Calculated properties

near-interfacial V_O defect with one N atom added, a-Al2O3 on a-InGaZnO4, 0.2 Å into the amorphous InGaZnO4 from interface 1
functional: HISS
remark: one site in one model; a lower structure may be missing; the defect moves or rebonds away from this site; includes a wider rearrangement of the stack; its depth differs with its charge; not checked against measurements
detachment energy of nitrogen as a free atom when the Fermi level lies at the valence band edge of amorphous InGaZnO4: 10.79 eV
binding energy of N relative to a free N atom (positive if bound), Fermi level at midgap of amorphous InGaZnO4: 5.46 eV

monoclinic O2Zr, manganese-on-zirconium substitution (Mn_Zr), net spin 3 μB at charge 0 and 4 μB at charge -1
functional: r2SCAN
remark: such barriers missed their lab check, and real ones can be far lower
electron capture barrier from Marcus theory (initial charge state 0): 0.30 eV

aqueous species Zr(C7H4O3)(H2O)6²⁺, square antiprismatic, singlet, ligand bound by 1 carboxyl O and 1 phenolic O; ligand, in any protonation state: salicylate
functional: B3LYP-D4/C-PCM with no outer waters
largest harmonic wavenumber: 3813 1/cm

amorphous In-Zn-O with In:Zn = 2:1, O atom (bonded to 3 In and 1 Zn at 2.07 to 2.19 Å), defect-free, quenched sample 6
functional: LAK on r²SCAN geometries
remark: such values missed their lab check; a learned potential made the glass
C_Q (e²qQ/h) of ¹⁷O: 1.96 MHz

the reaction IrO(hfac)* → IrO* + hfac* on Ir(100), hfac: hexafluoroacetylacetonate
functional: RPBE//rev-vdW-DF2
remark: the saddle is mainly another motion than the bond's breaking
activation energy (E_a) relative to the adsorbed reactant state: 0.31 eV

Al(N(CH3)2)F2_ads → AlF2_ads + N(CH3)2_ads on Al-terminated D023-ZrAl3(110)
functional: r²SCAN+rVV10//rev-vdW-DF2
remark: this method puts whole depositions too far uphill
ΔE of reaction with adsorbates at infinite separation: 0.14 eV

N-covered RuAl(110) surface with Al/Ru termination (atomic N adlayer), 1.01 nm² cell
functional: optB88-vdW//rev-vdW-DF2
remark: not checked against measurements; the surface itself rearranges
integral formation energy per adsorbate at 11.8 nm⁻², referred to gaseous N2: -0.24 eV

quartz-type GeO2, aluminum-phosphorus pair (Al_Ge–P_Ge), charge +1, spin 1/2, about C1 symmetry, nucleus: P with 4 O at 1.52 to 1.55 Å, part of the defect, 4.12 Å from the atom with the most spin
functional: r²SCAN on HSE06 geometries
remark: HSE06, which gave the structure, may spread the hole too far
N↑ − N↓ in the atom's Voronoi cell: 0.000 electrons

germanium (100) surface in the 2×1 reconstruction with one hydrogen atom bonded to each dimer atom, surface Ge atom (bonded to 3 Ge, and to O of the adsorbate; level with the adsorbate-free surface's top heavy atom) beside reacted atomic O (turned into OH (with H from the slab, on Ge)), coverage 0.78 per nm²
functional: r²SCAN+rVV10
remark: other products may be lower
shortest Ge–Ge bond length: 2.44 Å
largest bond length d(Ge–Ge): 2.52 Å
interatomic distance of the Ge-O bond (substrate to adsorbate): 1.80 Å

atomic H on the Si/Ti-terminated Ti5Si3(0001) surface, 2.1 H atoms/nm², most stable site
functional: r²SCAN+rVV10 on rescaled rev-vdW-DF2 geometries
remark: the same calculation in rev-vdW-DF2 missed its lab check on pure metals; the slab may have a lower magnetic state
dissociative adsorption energy of gaseous H2 per H atom (negative for exothermic adsorption): -1.47 eV

gaseous AsMe2(OtBu), name: (tert-butoxy)dimethylarsine
functional: ωB97X-D3(BJ)
Hirshfeld charge on As: 0.26 e
Hirshfeld charge on each CH3 ligand: -0.04 e
net charge on the t-BuO group from Hirshfeld population analysis: -0.17 e

gas-phase electron-impact dissociative ionization e + FeF(CO)3 → FeF(CO)2⁺ + CO + 2e
functional: CCSD(T)//ωB97X-D3(BJ)
remark: not checked against measurements; some of this molecule's thresholds have a large triples correction; a ground state's spin is unsure
thermodynamic energy threshold E_thr at 0 K: 8.39 eV

clean Cu(111), Si atom (bonded to 3 F, and to Cu of the surface) of intact adsorbed SiF3, coverage 1.14 per nm²
functional: r²SCAN+rVV10
minimum Si–F bond length: 1.59 Å
distance from Si to its farthest bonded F neighbor: 1.60 Å
adsorbate–substrate bond distance d(Si–Cu): 2.26 Å
height h above the top non-H atom of the adsorbate-free slab: 2.2 Å

4H-SiC(000-1) (top C atoms each bonded to one H) after replacing 12.2 H/nm² with F, reaction H(surface) + HF(g) → F(surface) + H2(g), 0.98 nm² cell
functional: RPBE//r²SCAN+rVV10
remark: r2SCAN+rVV10 missed its lab check on metals; a rebuilt layer, which a real surface needn't reach; on the hexagonally stacked one of this polytype's two terraces
mean differential reaction energy over the range from zero to this coverage: 0.14 eV
interval-averaged reaction energy (coverage from 9.2/nm² to the current coverage): -0.94 eV

the reaction Ni(iPr-amd)2* → Ni(CH3CH(CH3)NC(CH3)NC(CH3)CH3)(iPr-amd)* + H* on Al/Ni-terminated NiAl(110) precovered with 0.6 iPr-amd per nm², 1.64 nm² cell, iPr-amd: N,N'-diisopropylacetamidinate
functional: r²SCAN+rVV10//rev-vdW-DF2
remark: the same calculation in rev-vdW-DF2 missed its lab check on clean surfaces' barriers; any barrier to entering the layer is left out
apparent activation energy relative to the gas-phase reactant: -0.68 eV

zinc-blende CdTe, vacant cadmium site (Va_Cd), net spin 1 μB at charge -1 and 0 μB at charge -2
functional: r2SCAN
remark: one charge is never the lowest (negative U); such values missed their lab check
PL FWHM (0 K, electron capture, initial charge -1): 0.08 eV
free-to-bound emission linewidth at 0 K (hole capture in charge state -2): 0.07 eV